Simulation summary

## H adatom on Ir(211) precovered with 5.5 H atoms per nm², 1.82 nm² of surface per periodic cell
rev-vdW-DF2 results
remark: this method missed its lab check on clean surfaces; the clean surface's cell may differ in width
change in adsorption energy from the clean surface (positive if weaker): 0.33 eV

## InGaZnO₄ (IGZO) [P2/m, #10], nearest-neighbor Vac(O)–Vac(O) pair, cation-ordered cell, pair of O sites: 3 In + 1 Zn neighbours, average bond length 2.12 Å, and 3 In + 1 Zn neighbours, average bond length 2.12 Å, M = 1 μB at charge +1, M = 0 μB at charge 0, metastable structure in charge state 0
r2SCAN meta-GGA results
remark: one charge is never the lowest (negative U); one charge would lose its carrier to a band; from an extrapolated curve; such values missed their lab check
relaxation energy (charge 0, from the geometry of charge +1): 0.73 eV
Huang Rhys factor (charge 0, from the geometry of charge +1): 38

## MoP4 [C2/c], r2SCAN structure, axes a < c < b
r²SCAN + Boltzmann transport with a constant mean free path results
remark: this method missed its lab check; its Fermi surface is small, so slight doping could change this greatly; a component's sign depends on the scattering that is assumed; the bands' parts of the mean Hall coefficient nearly cancel, so unequal scattering could change even its sign
ordinary weak-field Hall coefficient at 295 K (negative if electron-like) (averaged over directions): -47.4 ×10⁻¹⁰ m³/C

## B₂CI₅La₄ [C2/m, #12], structure optimized with r2SCAN, axes chosen so that a > c > b
r²SCAN+SOC results
remark: without dispersion, so weakly bound layers or chains may lie too far apart
product ρλ of resistivity and mean free path (constant mean free path, from the conductivity's mean over directions): 119 ×10⁻¹⁶ Ω m²

## B₂Rh₃Y [P6/mmm, #191], r2SCAN lattice parameters and atomic positions
r²SCAN+SOC + Boltzmann transport with a constant mean free path results
remark: not checked against measurements
transverse orbital magnetoresistance Δρ/ρ (averaged over three axes, with field times mean free path at 100 T nm): 1.2 %
transverse orbital magnetoresistance Δρ/ρ (averaged over three axes, with field times mean free path at 1000 T nm): 45 %
longitudinal orbital magnetoresistance Δρ/ρ (averaged over three axes, with field times mean free path at 100 T nm): 0.53 %
longitudinal orbital magnetoresistance Δρ/ρ (averaged over three axes, with field times mean free path at 1000 T nm): 14 %

## gas-phase reaction VH4 → VH3 + H
PBE0-D3(BJ) results
V-H distance to the leaving ligand in the reactant: 1.635 Å
total Wiberg-Mayer bond order to the leaving ligand: 0.91
relaxed force constant of the bond that breaks: 189 N/m
Bader charge on the leaving ligand in the reactant: -0.41 e
electronic dissociation energy to unrelaxed fragments: 182 kJ/mol

## La-substituted wurtzite Al₀.₈₃Sc₀.₁₇N (4.17% cation-site substitution), σ = 0, Al₃₈Sc₈La₂N₄₈ SQS (one configuration), lowest path found for P reversal of 48 f.u., no constraint on the path
DFT-LDA results
remark: not checked against measurements
switching barrier: 69.3 meV per formula unit

## tetragonal (P42/nmc) HfO2 with Ca on 3.12% of the cation sites and compensating vacancies on 1.56% of the O sites, clamped to the polar phase's (111) plane at +2% biaxial strain, in its own lowest orientation, one quasi-random Hf31CaO63 cell
HSE06 on r²SCAN+rVV10 geometries results
remark: not checked against measurements; the tetragonal cell is distorted, and is tetragonal only on average
computed band gap (counting any defect levels): 5.70 eV

## reaction CH2NH2* → CH2* + NH2* on Si/Ti-terminated C54-TiSi2(131) (axes a < b < c)
harmonic transition-state theory on r²SCAN+rVV10//rev-vdW-DF2 results
remark: the same calculation in rev-vdW-DF2 missed its lab check on barriers
log10 of the forward rate constant in s⁻¹ (200 °C): 4.7
log10 of the forward rate constant in s⁻¹ (300 °C): 6.2
log10 of the forward rate constant in s⁻¹ (400 °C): 7.3
log10 of the backward rate constant in s⁻¹ (300 °C, per site at unit coverages): -2.2

## Zr₂Si (dizirconium silicide) [I4/mcm, #140], Zrᵢ
LAK + defect scattering theory results
remark: not checked against measurements
residual resistivity in the dilute limit (averaged over directions): 57.6 μΩ cm per at.%

## HfBr₄/Ru(0001), clean surface, molecular adsorbate, areal density 0.99 nm⁻²
vdW-DF2 results
shortest bond from adsorbate Hf to surface Ru: 2.65 Å

## isolated neutral Sc–Br atom pair, pair energy minus the sum of the isolated-atom energies, lowest state found
scalar-relativistic ωB97M-V results
remark: not checked against measurements
interaction energy (2 Å apart): -2.304 eV
interaction energy (2.2 Å apart): -3.584 eV

## MoOCl2 adsorbed on Si-terminated Mo5Si3(110)
r²SCAN+rVV10//rev-vdW-DF2 results
remark: the same calculation in rev-vdW-DF2 missed its lab check on binding energies
harmonic free energy of adsorption at 10 Pa (200 °C): -2.56 eV
harmonic free energy of adsorption at 10 Pa (300 °C): -2.25 eV
harmonic free energy of adsorption at 10 Pa (400 °C): -1.93 eV

## In-Ga-Zn oxide (amorphous, 5:1:3 metal atomic ratio), O atom (bonded to 3 In and 1 Ga; 3.95 Å from the defect) at interstitial H (charge -1; as a hydroxyl; nearest metals Ga at 2.4 Å, Ga at 2.6 Å, Zn at 2.6 Å, In at 2.7 Å and In at 2.8 Å)
HSE06 on r²SCAN geometries results
remark: such values missed their lab check; a learned potential made the glass; it may ionize in a larger cell; metals trap two of the electrons, and in HSE06 such forms are almost never as stable as charge +1; includes a lasting rearrangement of the glass
quadrupole coupling C_Q of ¹⁷O: 2.31 MHz

## amorphous HfO₂ with 6.7 OH/nm², reaction Ru(dmpd)2 → Ru(dmpd)* + dmpd* (Ru(dmpd)2 = bis(2,4-dimethylpentadienyl)ruthenium), 1.19 nm² supercell, gas pressure 10 Pa
transition-state theory on ωB97M-V//r²SCAN+rVV10 results
remark: r2SCAN+rVV10 missed its lab check on sticking probabilities; a lower path may exist; crowded by its periodic images; one patch of a glass that a learned potential made; other bonds change too; the product can fall back, so it assumes a further step that takes 1 s; the saddle may be that of another motion; with estimated vibrations
log10 of the net rate per site in s⁻¹, ignoring competing reactions (150 °C): -31.3
log10 of the net rate per site in s⁻¹, ignoring competing reactions (250 °C): -25.5
log10 of the net rate per site in s⁻¹, ignoring competing reactions (350 °C): -22.9
log10 of the net rate per site in s⁻¹, ignoring competing reactions (450 °C): -21.8

## hydroxylated MgO(111) with 13.1 bridging OH per nm², reaction O-H* + HfCl4 → O-HfCl3* + HCl (first ligand exchange), cell cross-section 0.91 nm² parallel to the surface
transition-state theory on HSE06-D3(BJ)//r²SCAN+rVV10 results
remark: r2SCAN+rVV10 missed its lab check on barriers
log10 of the rate constant of crossing the barrier in s⁻¹ (from the adsorbed state, 100 °C): 7.3
log10 of the rate constant of crossing the barrier in s⁻¹ (from the adsorbed state, 200 °C): 8.5
log10 of the rate constant of crossing the barrier in s⁻¹ (from the adsorbed state, 300 °C): 9.3
log10 of the rate constant of crossing the barrier in s⁻¹ (from the adsorbed state, 400 °C): 9.9

## bare monoclinic ZrO2(-111), Zr atom (in C6H18N3Zr; bonded to 3 N, and to 3 O of the surface) of reacted Zr(NMe2)4 (split into C6H18N3Zr (on O and Zr) and C2H6N (on Zr)), coverage 0.75 per nm²
r²SCAN ΔSCF on r²SCAN+rVV10 geometries results
remark: its lab check passed, but had no case like this; its calibration, in a metal, may not carry over; other products may be lower; less sure for a transition metal in a compound
core-level Zr 3d5/2 binding energy (from the vacuum level of the adsorbate-free surface, calibrated to one measured line): 186.16 eV

## first-order saddle point on the gas-phase potential energy surface for SiCl(CH₃)₃ + HOSiH₂OSiH₂OH → Si(CH₃)₃(OSiH₂OSiH₂OH) + HCl, singlet path; second reactant: a molecular model of a pair of neighbouring silanols; surface modeled: silica
ωB97X-D3(BJ) results
magnitude of the imaginary frequency: 182 cm-1
total Hirshfeld charge on the first reactant's atoms: -0.08 e

## fcc Cu(100) with 7.8 nm⁻² of Ti, randomly deposited and then annealed, ensemble average over 2 supercells, each 102 Å² in surface area
LAK + Boltzmann transport results
remark: the same calculation in r2SCAN missed its lab check; the added atoms have clustered
diffuseness 1 - p of electron scattering (share of drift momentum lost, 0 if specular): 1.016
added resistivity times thickness per surface of a thick film: 11.59 μΩ cm nm

## Sb substituting Si at the Σ3 (112)[11̄0] symmetric tilt GB in Fm3̄m fluorite CoSi₂, 1 solute atom per 1.04 nm²
DFT (PBEsol) results
remark: not checked against measurements; the fracture surfaces are metastable
Rice-Wang change in the work of separation per solute atom (negative if embrittling) (solute at its most stable site on either fracture surface): -1.57 eV

## CHOH(a) → HCO(a) + H(a) on the Al-terminated (110) face of Al₃Ta
RPBE//rev-vdW-DF2 results
remark: not checked against measurements
reaction energy (each species adsorbed separately): -0.11 eV

## amorphous indium-zinc oxide (1:3 In:Zn), O atom (bonded to 1 In and 3 Zn; 3.40 Å from the defect) at an O vacancy holding one H (charge +1; as H on metal; the missing O was bonded to 1 In and 3 Zn; nearest metals Zn at 1.9 Å, Zn at 2.0 Å, In at 2.3 Å, Zn at 2.4 Å and Zn at 3.1 Å)
LAK on r²SCAN geometries results
remark: such values missed their lab check; a learned potential made the glass
quadrupole coupling C_Q of ¹⁷O: 2.91 MHz

## amorphous SiO2 with 4.1 OH per nm², N atom (in C16H41HfN4; bonded to 2 C and Hf; N-C 1.46 Å, N-Hf 2.01 Å) of reacted Hf(NEt2)4 (turned into C16H41HfN4 (with H from the slab, on O)), coverage 0.34 per nm²
PBEsol ΔSCF on r²SCAN+rVV10 geometries results
remark: not checked against measurements; one small patch, and a learned potential made the glass; the surface is metastable, as it has a lower form; other products may be lower
core-level N 1s binding-energy shift (relative to N bonded to 2 C and Hf in gaseous Hf(NEt2)4): 0.28 eV

## polar orthorhombic (Pca21) ZrO₂ with Ce on 6.25% of the cation sites, (111) epitaxial film, biaxial strain of -1%, alloy modelled by one Zr₃₀Ce₂O₆₄ SQS, spatially uniform switching where the spacer layers turn polar and the polar layers turn into spacers
DFT (PBEsol) results
remark: not checked against measurements
switching barrier: 28.1 meV per formula unit
energy of the reversed state relative to the start, with the dopants left in place: 0.0 meV per formula unit
spontaneous polarization (half the charge switched along c): 52.9 μC/cm²